compound & space group & method & remark & E$_{f}$ [eV/atom] \\
\hline
MgZn$_{2}$Se$_{3}$ & P3m1 & r²SCAN & - & -1.04 \\
CaCdPF & P4/nmm & optB88-vdW & - & -1.96 \\
Ni2PAsSe6 & Cm & GGA-PBE & doubtful: it includes the strain energy of another functional's geometry & -0.12 \\
SnGeSi$_{2}$Se$_{8}$ & P3 & r²SCAN & - & -0.13 \\